Computed values

Task: estimate the r2SCAN result for GaRuO3 (space group P2/c).
Answer: magnetization M 0.00 μB/atom

Q: What does r2SCAN give for FeTlO₂ (space group P2₁, monoclinic)?
A: The magnetization M is 0.00 μB/atom.

Q: What does r2SCAN give for ZnCr4N5 (space group I4/m)?
A: The atomic volume is 9.0 Å^3/atom.

Q: What does r2SCAN give for MgB2O4 (space group P-42m)?
A: The atomic volume is 8.3 Å^3/atom.

Measurements on FeAlO3 (Pna21) find a saturation moment per atom of 0.08 μB (orthorhombic, powder, approximate, spontaneous magnetization per Fe).
Task: estimate the r2SCAN+U result for FeAlO3 (space group Pna21).
Answer: maximum local moment m_max 3.86 Bohr magnetons, magnetic polarization J 0.00 T and E(lowest non-FM order) − E(FM) -174 meV per magnetic atom

Q: What does r2SCAN+U give for Ce₂NaCl₆ (space group P4₂/m, tetragonal)?
A: The density ρ is 4.01 g cm⁻³ and the decomposition energy (negative if stable) is 150 meV per atom.

Task: estimate the r2SCAN result for Mn4Co8Si2AsP (space group P4/mmm).
Answer: maximum local moment m_max 3.29 Bohr magnetons, magnetic polarization J 1.45 T, abs((N_↑ − N_↓)/(N_↑ + N_↓)) at EF 100 % and E(lowest non-FM order) − E(FM) 100 meV per magnetic atom

Task: estimate the r2SCAN+rVV10 result for RuNb₂MgSe₆ (space group Pm, monoclinic).
Answer: density ρ 6.57 g cm⁻³, decomposition energy (negative if stable) 65 meV per atom, E_coh per atom 4.77 eV atom⁻¹ and DOS at the Fermi level 0.13 per eV per atom